Calculated properties

In/α-quartz SiO<sub>2</sub>(0001) (single adatom, bare siloxane-terminated surface) by transition-state theory on r2SCAN+rVV10 (remark: this method missed its lab check on barriers; the search for paths was incomplete; a saddle lies slightly off the traced path; the prefactor is assumed, and may be tenfold off; only a scale, as the barrier is under 3 kT) → rate per path of hopping in the easiest direction (25 °C) 4.1e+11 s⁻¹, rate per path of hopping in the easiest direction (100 °C) 8.8e+11 s⁻¹, rate per path of hopping in the easiest direction (250 °C) 2.3e+12 s⁻¹, rate per path of hopping in the easiest direction (400 °C) 4.2e+12 s⁻¹
Al monomer on Os(0001) by transition-state theory on RPBE with r2SCAN+rVV10's prefactor (remark: the same calculation in r2SCAN+rVV10 missed its lab check on barriers) → rate per path of hopping in the easiest direction (25 °C) 5.1e+08 s⁻¹, rate per path of hopping in the easiest direction (100 °C) 3.1e+09 s⁻¹, rate per path of hopping in the easiest direction (250 °C) 2.5e+10 s⁻¹, rate per path of hopping in the easiest direction (400 °C) 7.8e+10 s⁻¹
a single Ag adatom on two layers of pseudomorphic Ag on Mo(110) by transition-state theory on PBEsol with r2SCAN+rVV10's prefactor (remark: not checked against measurements; probably depends on the cell's size; the added element's arrangement is assumed) → rate per path of hopping in the easiest direction (25 °C) 9.1e+07 s⁻¹, rate per path of hopping in the easiest direction (100 °C) 6.8e+08 s⁻¹, rate per path of hopping in the easiest direction (250 °C) 6.7e+09 s⁻¹, rate per path of hopping in the easiest direction (400 °C) 2.4e+10 s⁻¹
isolated Mn adatom on Pt(111) under 1.5% biaxial tensile strain by transition-state theory on RPBE with PBEsol's prefactor (remark: not checked against measurements; only a scale, as the barrier is under 3 kT) → rate per path of hopping in the easiest direction (400 °C) 2.5e+11 s⁻¹
single Co adatom on the Cu(100) surface whose outermost layer is one-quarter Pb by transition-state theory on r2SCAN+rVV10 (remark: not checked against measurements; the adatom is metastable, as it's lower once it enters or rearranges the surface; the added element's arrangement is assumed) → rate per path of hopping in the easiest direction (25 °C) 2800 s⁻¹, rate per path of hopping in the easiest direction (100 °C) 190000 s⁻¹, rate per path of hopping in the easiest direction (250 °C) 2.3e+07 s⁻¹, rate per path of hopping in the easiest direction (400 °C) 3.4e+08 s⁻¹
one adsorbed Al atom on a (111)-oriented Au substrate compressed by 1.5% along both in-plane directions by transition-state theory on PBEsol with r2SCAN+rVV10's prefactor (remark: not checked against measurements; only a scale, as the barrier is under 3 kT) → rate per path of hopping in the easiest direction (250 °C) 2.9e+11 s⁻¹, rate per path of hopping in the easiest direction (400 °C) 5.1e+11 s⁻¹
isolated C adatom on the bare RuAl(110) surface by transition-state theory on RPBE with rev-vdW-DF2's prefactor (remark: the same calculation in r2SCAN+rVV10 missed its lab check on barriers) → rate per path of hopping in the easiest direction (25 °C) 2.3e-15 s⁻¹, rate per path of hopping in the easiest direction (100 °C) 6.9e-10 s⁻¹, rate per path of hopping in the easiest direction (250 °C) 0.0012 s⁻¹, rate per path of hopping in the easiest direction (400 °C) 3.6 s⁻¹
one adsorbed Ta atom on a (0001)-oriented Ti substrate compressed by 1.5% along both in-plane directions by transition-state theory on PBEsol (remark: not checked against measurements; the program warned about an electronic state; functionals disagree on its spin; only a scale, as the barrier is under 3 kT) → rate per path of hopping in the easiest direction (25 °C) 1.2e+11 s⁻¹, rate per path of hopping in the easiest direction (100 °C) 1.9e+11 s⁻¹, rate per path of hopping in the easiest direction (250 °C) 3.4e+11 s⁻¹, rate per path of hopping in the easiest direction (400 °C) 4.7e+11 s⁻¹